cubic InAlP₂ [No. 216] was studied in r2SCAN+rVV10, where its mass density equals 3.70 g/cm^3, its ΔE vs. competing phases equals 29 meV atom⁻¹ and its cohesive energy of the solid equals 3.88 eV per atom.
Within DFT (r2SCAN), tetragonal LuTi₂Ni₄Pd₅ [No. 123] is found to have a mean atomic volume of 14 Å³ per atom.